DFT results

Within LDA, PbMg2Se2Te [Immm, No. 71] is found to have a theoretical bandgap of 0.47 eV.
Within LDA, tantalum trisulphide [Cmcm, No. 63] is found to have an average DOS within approximately ±0.2 eV of the Fermi level of 0.226 states/eV per atom.
ordered RuSi0.5Ge0.5 [P21, No. 4] was studied in PBEsol+DMFT, where its maximum PM-phase persistent d-shell moment equals 0.048 μ_B and its max. d-shell μ_inst equals 1.447 μ_B.
Nb3CAs [Cmcm, No. 63] (on the lattice of V3CAs) was studied in r2SCAN, where its bulk modulus B0 equals 491 GPa.